GGA-PBEsol predicts that the Ba-Co-Pb compound BaCo3Pb2 (space group P6/mmm) has a heat of formation of 0.33 eV atom⁻¹. SevenNet-0+D3(BJ) (machine-learned potential) predicts that GaAlSeS (space group P3m1) has a heat of formation of -0.75 eV atom⁻¹. GGA-PBEsol gives ZrVCN (space group Pmma) a heat of formation of -0.96 eV atom⁻¹. PET-MAD-S 1.6 (machine-learned potential) predicts that InAl2NAs2 (space group P3m1) has a heat of formation of -0.46 eV atom⁻¹. r²SCAN gives Co2Al2SiGe (space group P4/nmm) (m/n superlattice, m = 2, n = 2) (remark: doubtful: it includes the strain energy of another functional's geometry) a heat of formation of -0.31 eV atom⁻¹. r²SCAN gives the W-Ir-Co compound WIrCo2 (space group Amm2) a heat of formation of -0.08 eV atom⁻¹. TM predicts that RbBrF (space group I4/mmm) (remark: doubtful: it includes the strain energy of another functional's geometry) has a heat of formation of -1.95 eV atom⁻¹. HSE gives LuScMn2Ru2Si2Ge2 (space group C222) (m/n superlattice, m = 1, n = 1) (remark: doubtful: it includes the strain energy of another functional's geometry) a heat of formation of -0.66 eV atom⁻¹. HSE gives chromium tungsten boride (CrWB8) (space group P2/m) (m/n superlattice, m = 1, n = 1) (remark: doubtful: it includes the strain energy of another functional's geometry) a heat of formation of -0.10 eV atom⁻¹. r²SCAN gives strontium nickel ruthenium germanide (SrNiRuGe2) (space group I-4m2) a heat of formation of -0.55 eV atom⁻¹. r²SCAN predicts that the V-Pt compound V5Pt (space group Cmmm) has a heat of formation of -0.32 eV atom⁻¹. SevenNet-0 (machine-learned potential) gives zirconium chromium vanadium carbide (ZrCrV4C2) (space group Amm2) (m/n superlattice, m = 1, n = 1) (remark: doubtful: it relaxed to a cell whose proportions differ from the given one's by over 8%) a heat of formation of -0.32 eV atom⁻¹. PET-OMat-S (machine-learned potential) gives the Ti-Co-Cu-Al compound TiCo2CuAl2 (space group Amm2) a heat of formation of -0.43 eV atom⁻¹. SCAN+rVV10 gives HfPtNi4 (space group F-43m) (remark: doubtful: it includes the strain energy of another functional's geometry) a heat of formation of -0.55 eV atom⁻¹. HSE gives yttrium bismuth oxide (YBiO4) (space group C2/c) a heat of formation of -2.02 eV atom⁻¹. LDA predicts that Zr2NbVC2N2 (space group Pmm2) (m/n superlattice, m = 1, n = 1) (remark: doubtful: it includes the strain energy of another functional's geometry) has a heat of formation of -1.17 eV atom⁻¹. BLYP predicts that IrGeP (space group Pmn21) has a heat of formation of -0.36 eV atom⁻¹. RPA@r2SCAN predicts that the Hf-Ti-In-Al compound HfTiInAl (space group P4mm) has a heat of formation of -0.30 eV atom⁻¹. OFR2 predicts that Cu3Au-type TiZn3 (remark: doubtful: it includes the strain energy of another functional's geometry) has a heat of formation of -0.20 eV atom⁻¹. MS-PBEl gives the Mg-Fe-Pd compound MgFePd2 (space group Pmmm) (remark: not the ground state; doubtful: it includes the strain energy of another functional's geometry) a heat of formation of -0.39 eV atom⁻¹. BEEF-vdW gives Y2CuAgO4 (space group P-3m1) (2 + 2 superlattice) a heat of formation of -2.43 eV atom⁻¹. PET-OMat-S (machine-learned potential) gives InGa3P2As2 (space group P-4m2) a heat of formation of -0.32 eV atom⁻¹. PET-MAD-S 1.6 (machine-learned potential) gives ordered Ta1.5Nb1.5Te (space group R-3) (m/n superlattice, m = 2, n = 2) a heat of formation of -0.09 eV atom⁻¹. BEEF-vdW predicts that the Ca-Co-Pb compound Ca2Co3Pb (space group R-3m) (remark: doubtful: it includes the strain energy of another functional's geometry) has a heat of formation of 0.16 eV atom⁻¹. OFR2 predicts that rubidium thallium fluoride (RbTlF2) (space group Amm2) (m/n superlattice, m = 3, n = 3) (remark: doubtful: it includes the strain energy of another functional's geometry) has a heat of formation of -2.13 eV atom⁻¹. MACE-MPA-0 (machine-learned potential) predicts that Co2PtPdCuSi (space group Pmm2) (1 + 1 superlattice) has a heat of formation of 0.02 eV atom⁻¹. r2SCAN+rVV10 gives Ti2Mo2GeSi (space group P4mm) (remark: doubtful: it includes the strain energy of another functional's geometry) a heat of formation of -0.28 eV atom⁻¹. HSE predicts that the Nb-Ti-Mo compound Nb3Ti2Mo2 (space group R-3m) has a heat of formation of -0.04 eV atom⁻¹. TM predicts that the Ti-Cr compound Ti5Cr (space group P-62m) (remark: doubtful: it includes the strain energy of another functional's geometry) has a heat of formation of 0.16 eV atom⁻¹. HSE gives LaBrClI (space group P-1) (m/n superlattice, m = 2, n = 2) a heat of formation of -2.25 eV atom⁻¹. PET-OMat-S (machine-learned potential) predicts that TaCoMo (space group Imma) (1 + 1 superlattice) has a heat of formation of -0.07 eV atom⁻¹. r²SCAN predicts that aluminum gallium selenide (AlGaSe3) (space group Pmm2) (m/n superlattice, m = 1, n = 1) has a heat of formation of -0.85 eV atom⁻¹.